Relaxed structures from a DFT study of As on Ge's site at the perfect screw dislocation in Ge (Fd-3m)

They can include metastable forms and reference structures, such as a clean host or a free molecule. Learned potentials proposed many of the starting structures, and made any amorphous part.

The defect in the dipole's cell (AsGe575, charge -1), relaxed in r2SCAN:
576
Lattice="21.2816 -19.7002 2.0054 20.7081 19.7002 -2.014 0 0 16.0607" pbc="T T T"
Ge 30.175 10.245 -1.002
Ge 27.841 9.468 -0.777
Ge 13.867 6.91 -0.666
Ge 13.87 9.371 -0.735
Ge 25.527 6.187 -0.563
Ge 16.19 10.208 -0.585
Ge 23.177 10.285 -0.567
Ge 25.488 13.593 -0.608
Ge 18.555 6.137 -0.491
Ge 20.87 6.982 -0.481
Ge 20.859 9.442 -0.524
Ge 16.188 12.669 -0.549
Ge 23.168 12.747 -0.513
Ge 18.503 13.51 -0.469
Ge 18.588 3.68 -0.347
Ge 18.478 15.969 -0.33
Ge 20.783 16.824 -0.307
Ge 14.19 -0.476 0.047
Ge 33.905 0.315 0.018
Ge 16.447 0.377 -0.038
Ge 40.806 0.405 0.009
Ge 20.714 19.28 -0.047
Ge 5.838 0.473 0.088
Ge 25.76 -3.658 0.404
Ge 14.116 -2.94 0.373
Ge 5.715 2.922 0.375
Ge 36.073 3.626 0.417
Ge 30.109 0.553 0.495
Ge 28.079 -2.813 0.555
Ge 33.76 2.763 0.568
Ge 8.048 3.673 0.628
Ge 11.827 -6.299 0.749
Ge 11.837 -3.879 0.668
Ge 8.047 6.154 0.729
Ge 30.471 -6.948 0.86
Ge 31.351 6.963 0.883
Ge 10.362 9.427 1.002
Ge 31.359 9.425 0.955
Ge 9.474 -6.993 1.086
Ge 10.362 6.958 1.086
Ge 32.785 -6.136 1.211
Ge 28.996 6.274 1.217
Ge 12.698 10.203 1.226
Ge 32.783 -3.648 1.302
Ge 28.985 3.853 1.298
Ge 26.677 10.293 1.278
Ge 26.675 12.76 1.344
Ge 7.065 -2.775 1.44
Ge 12.753 2.798 1.401
Ge 15.053 6.103 1.388
Ge 17.365 9.401 1.439
Ge 24.351 9.47 1.422
Ge 15.073 3.642 1.544
Ge 22.042 6.167 1.533
Ge 17.372 6.942 1.489
Ge 24.359 7.01 1.453
Ge 19.682 10.243 1.483
Ge 19.672 12.701 1.53
Ge 15.02 13.481 1.452
Ge 21.985 13.547 1.52
Ge 4.75 -3.64 1.564
Ge 35.124 -2.928 1.606
Ge 26.707 2.919 1.594
Ge 10.754 -0.569 1.674
Ge 19.761 2.857 1.697
Ge 22.067 3.707 1.67
Ge 21.953 16.004 1.668
Ge 26.65 0.454 1.914
Ge 17.54 -0.454 2.031
Ge 35.071 -0.487 1.992
Ge 24.387 -0.395 1.991
Ge 2.289 0.439 1.993
Ge 12.971 0.369 1.962
Ge 19.84 0.402 1.973
Ge 37.362 0.379 2.032
Ge 6.973 -0.342 2.118
Ge 20.037 -16.839 2.28
Ge 22.344 -15.984 2.301
Ge 22.241 -3.697 2.3
Ge 17.596 -2.911 2.274
Ge 24.547 -2.842 2.342
Ge 22.321 -13.525 2.435
Ge 19.959 -7 2.438
Ge 22.273 -6.155 2.446
Ge 15.289 -3.757 2.382
Ge 37.266 2.828 2.371
Ge 4.543 3.741 2.389
Ge 17.659 -12.764 2.484
Ge 24.637 -12.683 2.51
Ge 17.651 -10.304 2.531
Ge 24.637 -10.221 2.543
Ge 19.968 -9.46 2.485
Ge 15.302 -6.215 2.524
Ge 15.34 -13.607 2.581
Ge 26.96 -6.915 2.616
Ge 10.626 -2.894 2.614
Ge 12.985 -9.501 2.739
Ge 26.954 -9.375 2.681
Ge 12.989 -7.05 2.743
Ge 29.315 -3.641 2.687
Ge 32.543 3.649 2.69
Ge 29.298 -6.116 2.808
Ge 9.201 3.006 2.762
Ge 32.543 6.116 2.817
Ge 9.103 0.596 3.048
Ge 30.176 10.265 3.02
Ge 30.059 0.624 3.071
Ge 33.984 -7.04 3.219
Ge 8.301 -6.131 3.164
Ge 30.185 3.04 3.245
Ge 11.55 6.114 3.165
Ge 8.316 -3.656 3.285
Ge 31.629 -2.873 3.337
Ge 11.553 3.643 3.311
Ge 27.835 7.038 3.276
Ge 13.871 9.387 3.281
Ge 27.84 9.492 3.267
Ge 13.877 6.925 3.352
Ge 16.194 10.21 3.432
Ge 23.174 10.278 3.445
Ge 25.485 13.578 3.396
Ge 18.547 6.13 3.522
Ge 25.52 6.202 3.46
Ge 20.864 6.976 3.53
Ge 20.855 9.435 3.489
Ge 16.188 12.668 3.469
Ge 23.166 12.738 3.499
Ge 18.502 13.512 3.548
Ge 36.29 -3.763 3.604
Ge 3.547 -2.837 3.635
Ge 16.263 2.819 3.614
Ge 25.533 3.744 3.59
Ge 38.596 -2.912 3.706
Ge 23.229 2.895 3.703
Ge 18.576 3.67 3.665
Ge 18.478 15.972 3.691
Ge 20.781 16.825 3.714
Ge 27.931 -0.337 3.911
Ge 38.569 -0.456 3.977
Ge 3.378 -0.393 3.991
Ge 20.998 -0.422 4.012
Ge 16.309 0.372 3.985
Ge 23.276 0.44 3.977
Ge 40.859 0.402 4.016
Ge 20.708 19.278 4.01
Ge 13.99 -0.49 4.097
Ge 33.977 0.375 4.067
Ge 5.636 0.458 4.069
Ge 23.52 -16.807 4.281
Ge 18.868 -16.025 4.329
Ge 18.764 -3.732 4.3
Ge 21.069 -2.877 4.274
Ge 31.761 -0.567 4.332
Ge 18.791 -6.19 4.439
Ge 25.743 -3.64 4.418
Ge 14.114 -2.939 4.387
Ge 5.712 2.921 4.393
Ge 36.073 3.646 4.442
Ge 18.838 -13.565 4.469
Ge 25.808 -13.502 4.521
Ge 21.153 -12.719 4.455
Ge 21.144 -10.259 4.495
Ge 23.462 -9.416 4.535
Ge 16.477 -7.03 4.519
Ge 23.455 -6.954 4.481
Ge 28.058 -2.778 4.538
Ge 14.166 -12.786 4.635
Ge 16.481 -9.49 4.555
Ge 25.773 -6.107 4.577
Ge 11.781 -3.689 4.644
Ge 33.754 2.807 4.595
Ge 28.129 -12.686 4.693
Ge 14.165 -10.332 4.698
Ge 28.131 -10.228 4.705
Ge 7.991 3.858 4.684
Ge 11.783 -6.168 4.75
Ge 8.001 6.278 4.761
Ge 30.469 -6.984 4.883
Ge 31.353 6.958 4.893
Ge 30.46 -9.445 4.958
Ge 10.366 9.425 5.019
Ge 31.357 9.422 4.967
Ge 9.468 -6.969 5.112
Ge 10.356 6.966 5.094
Ge 32.825 -6.293 5.214
Ge 29.022 6.194 5.239
Ge 32.833 -3.87 5.278
Ge 29.016 3.736 5.336
Ge 12.702 10.19 5.261
Ge 26.659 10.319 5.301
Ge 7.076 -2.817 5.424
Ge 15.05 6.093 5.408
Ge 24.344 9.474 5.44
Ge 26.658 12.773 5.369
Ge 12.764 2.761 5.45
Ge 22.033 6.172 5.55
Ge 17.372 6.935 5.507
Ge 24.346 7.016 5.472
Ge 17.365 9.397 5.456
Ge 19.684 10.24 5.499
Ge 19.676 12.701 5.544
Ge 15.018 13.481 5.47
Ge 21.993 13.548 5.535
Ge 4.757 -3.661 5.567
Ge 35.113 -2.941 5.609
Ge 26.701 2.927 5.604
Ge 15.081 3.625 5.568
Ge 9.072 0.551 5.691
Ge 19.751 2.859 5.71
Ge 22.055 3.714 5.687
Ge 21.963 16.009 5.682
Ge 26.774 0.472 5.904
Ge 17.534 -0.456 5.998
Ge 35.18 -0.481 5.978
Ge 6.856 -0.388 5.984
Ge 24.471 -0.385 6.001
Ge 19.815 0.403 5.965
Ge 37.441 0.371 6.032
Ge 12.855 0.326 6.128
Ge 2.296 0.435 6.069
Ge 20.05 -16.844 6.296
Ge 22.354 -15.994 6.315
Ge 22.244 -3.689 6.318
Ge 17.588 -2.911 6.282
Ge 15.284 -3.761 6.402
Ge 24.552 -2.833 6.366
Ge 37.276 2.817 6.378
Ge 4.54 3.739 6.404
Ge 22.329 -13.534 6.451
Ge 17.66 -12.755 6.501
Ge 24.643 -12.691 6.527
Ge 17.652 -10.296 6.549
Ge 19.97 -9.454 6.503
Ge 19.961 -6.995 6.458
Ge 15.303 -6.218 6.531
Ge 22.275 -6.149 6.464
Ge 15.342 -13.594 6.605
Ge 24.634 -10.233 6.558
Ge 26.95 -6.952 6.623
Ge 9.201 2.875 6.631
Ge 12.98 -9.495 6.724
Ge 26.959 -9.418 6.689
Ge 12.981 -7.036 6.708
Ge 29.266 -3.667 6.665
Ge 32.505 3.638 6.719
Ge 29.274 -6.137 6.814
Ge 10.629 -3.021 6.779
Ge 32.525 6.111 6.835
Ge 31.709 -0.619 6.936
Ge 30.173 10.253 7.033
Ge 10.726 -0.612 7.064
Ge 8.28 -6.127 7.191
Ge 31.62 -3.035 7.197
Ge 11.529 6.111 7.175
Ge 33.99 -7.065 7.27
Ge 8.278 -3.658 7.334
Ge 30.173 2.911 7.32
Ge 11.512 3.637 7.297
Ge 27.828 7.045 7.258
Ge 13.87 9.368 7.303
Ge 27.835 9.491 7.263
Ge 13.867 6.908 7.369
Ge 16.19 10.206 7.447
Ge 25.49 13.589 7.429
Ge 18.556 6.137 7.542
Ge 25.518 6.201 7.469
Ge 20.859 9.442 7.509
Ge 23.178 10.285 7.467
Ge 16.187 12.667 7.483
Ge 23.169 12.747 7.521
Ge 36.282 -3.761 7.612
Ge 3.568 -2.842 7.643
Ge 16.282 2.826 7.643
Ge 25.53 3.746 7.607
Ge 20.87 6.982 7.553
Ge 18.502 13.508 7.561
Ge 38.586 -2.914 7.724
Ge 23.224 2.895 7.712
Ge 18.589 3.68 7.689
Ge 18.476 15.967 7.702
Ge 20.781 16.822 7.725
Ge 33.829 0.302 7.926
Ge 38.523 -0.463 8.03
Ge 3.523 -0.393 8.019
Ge 20.967 -0.421 8.01
Ge 27.821 -0.388 8.001
Ge 16.451 0.38 7.997
Ge 23.26 0.438 7.958
Ge 40.805 0.401 8.047
Ge 20.709 19.278 7.99
Ge 14.192 -0.474 8.081
Ge 5.84 0.472 8.123
Ge 30.024 0.596 8.197
Ge 23.515 -16.807 8.31
Ge 18.871 -16.024 8.339
Ge 18.758 -3.726 8.314
Ge 21.063 -2.875 8.288
Ge 25.747 -3.662 8.429
Ge 14.118 -2.938 8.405
Ge 5.715 2.921 8.408
Ge 36.06 3.615 8.442
Ge 18.84 -13.566 8.48
Ge 25.81 -13.503 8.547
Ge 21.154 -12.722 8.466
Ge 21.144 -10.264 8.508
Ge 23.46 -9.421 8.549
Ge 16.468 -7.031 8.537
Ge 23.452 -6.962 8.496
Ge 18.783 -6.187 8.455
Ge 16.474 -9.49 8.573
Ge 25.77 -6.125 8.587
Ge 28.063 -2.817 8.571
Ge 33.743 2.746 8.57
Ge 14.148 -12.775 8.652
Ge 14.148 -10.307 8.71
Ge 11.839 -3.876 8.7
Ge 8.047 3.673 8.661
Ge 28.122 -12.668 8.76
Ge 28.125 -10.216 8.751
Ge 11.828 -6.296 8.781
Ge 8.047 6.153 8.762
Ge 30.46 -6.981 8.892
Ge 31.351 6.963 8.915
Ge 30.461 -9.444 8.974
Ge 10.36 9.426 9.037
Ge 31.36 9.425 8.986
Ge 9.474 -6.987 9.119
Ge 10.361 6.958 9.119
Ge 32.792 -6.223 9.217
Ge 28.996 6.272 9.241
Ge 32.79 -3.772 9.282
Ge 28.99 3.853 9.31
Ge 12.695 10.206 9.266
Ge 26.678 10.29 9.325
Ge 12.753 2.8 9.434
Ge 15.052 6.109 9.426
Ge 26.676 12.758 9.385
Ge 7.066 -2.776 9.473
Ge 17.372 6.943 9.522
Ge 24.359 7.012 9.492
Ge 17.363 9.403 9.472
Ge 24.351 9.471 9.458
Ge 19.681 10.244 9.516
Ge 15.012 13.487 9.479
Ge 4.751 -3.643 9.599
Ge 35.094 -2.949 9.616
Ge 26.708 2.92 9.606
Ge 15.072 3.647 9.579
Ge 22.044 6.168 9.57
Ge 19.669 12.702 9.563
Ge 21.983 13.546 9.553
Ge 10.756 -0.567 9.706
Ge 19.764 2.857 9.733
Ge 22.071 3.708 9.71
Ge 21.95 16.004 9.7
Ge 26.63 0.46 9.935
Ge 34.942 -0.503 9.974
Ge 24.375 -0.395 10.014
Ge 2.286 0.438 10.028
Ge 12.973 0.371 9.995
Ge 19.842 0.403 10.018
Ge 37.271 0.357 10.037
Ge 17.541 -0.453 10.07
Ge 6.977 -0.341 10.151
Ge 20.036 -16.844 10.316
Ge 22.341 -15.987 10.334
Ge 22.242 -3.698 10.33
Ge 17.598 -2.911 10.309
Ge 15.29 -3.757 10.415
Ge 24.547 -2.84 10.371
Ge 37.24 2.809 10.4
Ge 4.543 3.742 10.421
Ge 22.319 -13.529 10.468
Ge 17.653 -12.77 10.513
Ge 24.633 -12.688 10.542
Ge 19.966 -9.463 10.516
Ge 19.957 -7.002 10.469
Ge 22.272 -6.156 10.478
Ge 15.332 -13.615 10.606
Ge 17.648 -10.308 10.562
Ge 24.632 -10.228 10.574
Ge 26.953 -6.93 10.641
Ge 15.302 -6.214 10.556
Ge 10.627 -2.893 10.647
Ge 26.947 -9.385 10.71
Ge 29.32 -3.665 10.684
Ge 32.537 3.623 10.702
Ge 12.986 -9.501 10.771
Ge 12.99 -7.05 10.775
Ge 29.283 -6.129 10.829
Ge 30.133 0.553 10.772
Ge 9.201 3.008 10.794
Ge 32.544 6.093 10.84
Ge 9.105 0.598 11.082
Ge 30.179 10.257 11.054
Ge 8.302 -6.132 11.199
Ge 31.636 -2.885 11.225
Ge 30.192 2.947 11.21
Ge 11.55 6.118 11.198
Ge 33.975 -7.038 11.265
Ge 8.317 -3.656 11.318
Ge 11.552 3.647 11.344
Ge 27.854 7.004 11.321
Ge 13.865 9.403 11.324
Ge 27.849 9.468 11.307
Ge 13.873 6.937 11.39
Ge 25.484 13.578 11.431
Ge 25.529 6.193 11.494
Ge 20.855 9.436 11.522
Ge 16.191 10.218 11.463
Ge 23.173 10.278 11.48
Ge 16.181 12.677 11.499
Ge 23.166 12.738 11.531
Ge 36.274 -3.755 11.625
Ge 16.265 2.818 11.647
Ge 25.554 3.735 11.62
Ge 18.548 6.13 11.554
Ge 20.864 6.976 11.564
Ge 18.496 13.518 11.578
Ge 38.582 -2.911 11.73
Ge 3.546 -2.837 11.667
Ge 23.246 2.89 11.738
Ge 18.578 3.67 11.699
Ge 18.468 15.978 11.718
Ge 20.775 16.827 11.743
Ge 28.021 -0.316 11.851
Ge 38.511 -0.455 11.991
Ge 3.379 -0.393 12.022
Ge 16.309 0.371 12.02
Ge 23.306 0.436 12.023
Ge 40.818 0.4 12.037
Ge 20.692 19.282 12.027
Ge 13.989 -0.491 12.131
Ge 21.018 -0.421 12.054
Ge 33.822 0.293 12.091
Ge 5.637 0.46 12.101
Ge 23.52 -16.808 12.313
Ge 18.77 -3.733 12.332
Ge 21.076 -2.877 12.307
Ge 31.564 -0.669 12.267
Ge 18.847 -16.035 12.357
Ge 25.771 -3.631 12.437
Ge 14.114 -2.94 12.419
Ge 5.713 2.924 12.424
Ge 18.829 -13.574 12.499
Ge 21.146 -12.723 12.486
Ge 21.142 -10.261 12.526
Ge 23.461 -6.951 12.511
Ge 18.792 -6.191 12.47
Ge 28.09 -2.751 12.533
Ge 36.035 3.618 12.47
Ge 25.809 -13.5 12.552
Ge 16.479 -9.493 12.586
Ge 23.462 -9.414 12.565
Ge 16.478 -7.033 12.55
Ge 25.781 -6.1 12.602
Ge 33.716 2.746 12.614
Ge 14.162 -12.796 12.663
Ge 28.13 -12.681 12.725
Ge 14.164 -10.339 12.727
Ge 28.133 -10.222 12.735
Ge 11.782 -3.691 12.676
Ge 7.992 3.863 12.715
Ge 11.783 -6.171 12.782
Ge 8.003 6.284 12.791
Ge 30.469 -6.967 12.91
Ge 31.363 6.932 12.921
Ge 30.46 -9.43 12.99
Ge 10.365 9.439 13.05
Ge 31.358 9.402 12.997
Ge 9.469 -6.975 13.145
Ge 10.357 6.977 13.126
Ge 32.812 -6.236 13.251
Ge 32.805 -3.797 13.263
Ge 29.054 6.111 13.273
Ge 12.692 10.229 13.301
Ge 26.662 10.31 13.33
Ge 29.071 3.618 13.372
Ge 15.05 6.093 13.437
Ge 26.66 12.767 13.399
Ge 7.075 -2.817 13.455
Ge 12.763 2.76 13.48
Ge 17.371 6.937 13.537
Ge 24.352 7.007 13.503
Ge 17.364 9.4 13.485
Ge 24.347 9.468 13.471
Ge 19.683 10.243 13.529
Ge 15.015 13.492 13.503
Ge 4.756 -3.661 13.6
Ge 35.101 -2.931 13.638
Ge 26.726 2.906 13.633
Ge 15.08 3.625 13.597
Ge 22.037 6.169 13.581
Ge 19.674 12.705 13.573
Ge 21.99 13.551 13.564
Ge 9.072 0.552 13.722
Ge 19.758 2.857 13.741
Ge 22.065 3.71 13.716
Ge 21.96 16.012 13.709
Ge 26.889 0.458 13.914
Ge 17.54 -0.459 14.029
Ge 35.115 -0.471 14.003
Ge 6.856 -0.387 14.014
Ge 24.551 -0.389 14.034
Ge 19.824 0.401 13.998
Ge 2.285 0.438 14.092
Ge 37.391 0.369 14.059
Ge 12.852 0.325 14.158
Ge 20.039 -16.845 14.323
Ge 22.347 -15.993 14.343
Ge 22.26 -3.687 14.348
Ge 17.59 -2.914 14.312
Ge 15.285 -3.764 14.432
Ge 24.577 -2.837 14.391
Ge 37.263 2.816 14.403
Ge 4.541 3.744 14.432
Ge 22.328 -13.532 14.48
Ge 17.648 -12.766 14.531
Ge 19.967 -9.457 14.534
Ge 19.963 -6.996 14.488
Ge 22.281 -6.148 14.494
Ge 15.328 -13.615 14.634
Ge 24.644 -12.685 14.556
Ge 17.649 -10.304 14.579
Ge 24.641 -10.223 14.588
Ge 15.302 -6.222 14.562
Ge 26.968 -9.399 14.719
Ge 12.98 -7.043 14.738
Ge 26.967 -6.927 14.651
Ge 29.285 -3.603 14.685
Ge 9.202 2.876 14.66
Ge 12.979 -9.504 14.754
Ge 29.294 -6.089 14.842
Ge 10.628 -3.023 14.808
Ge 32.51 3.606 14.76
Ge 32.526 6.087 14.872
Ge 10.724 -0.613 15.093
As 31.766 -0.459 15.117
Ge 8.28 -6.13 15.221
Ge 31.641 -2.926 15.232
Ge 11.529 6.113 15.203
Ge 33.972 -7.009 15.312
Ge 11.512 3.638 15.326
Ge 27.843 7.013 15.274
Ge 8.278 -3.66 15.364
Ge 30.207 2.834 15.441
Ge 36.277 -3.751 15.639
Ge 25.546 3.728 15.635
Ge 3.565 -2.838 15.671
Ge 16.283 2.823 15.669
Ge 23.235 2.889 15.741
Ge 38.583 -2.908 15.757
Ge 38.522 -0.454 16.042
Ge 3.519 -0.39 16.042
Ge 20.992 -0.422 16.035
Ge 23.298 0.432 15.979
Ge 27.908 -0.383 16.077
Ge 23.514 -16.803 16.336
Ge 18.762 -3.727 16.342
Ge 21.07 -2.876 16.314
Ge 18.861 -16.026 16.367
Ge 18.837 -13.567 16.509
Ge 21.152 -12.721 16.495
Ge 21.145 -10.262 16.538
Ge 23.458 -6.958 16.526
Ge 18.783 -6.187 16.484
Ge 25.813 -13.497 16.575
Ge 16.473 -9.494 16.602
Ge 23.463 -9.417 16.579
Ge 16.468 -7.033 16.566
Ge 25.778 -6.119 16.618
Ge 14.147 -12.786 16.684
Ge 14.146 -10.316 16.741
Ge 28.126 -12.657 16.79
Ge 28.132 -10.201 16.781
Ge 30.468 -9.42 17.005
